Calculated properties

| Formula | Symmetry | Functional | Atomic volume [Å³ per atom] |
|---|---|---|---|
| CrHfSi | Pnma, orthorhombic | DFT (r2SCAN) | 15.8 |
| Lu3H4Br2 | P-3m1 | r²SCAN+rVV10 | 15.7 |
| CdSrSiS₄ | Ama2, orthorhombic | r²SCAN+rVV10 | 23.7 |
| CsSbAsF₇ | P1, triclinic | PBE0 | 20.3 |
| Pd₂KSi₂ | I4/mmm, tetragonal | DFT (PBEsol) | 18.3 |
| CuLaP | P6₃/mmc, hexagonal | r²SCAN+rVV10 | 19.8 |
| AuYSiH | P3̄m1, trigonal | DFT (r2SCAN) | 15.6 |
| CaCs₂GeBr₆ | P6₃mc, hexagonal | r²SCAN+rVV10 | 35.2 |